Calculated properties

DFT-r2SCAN run on Ba3Al2Si3 [P-62c] finished: volume = 31.7 Å³/atom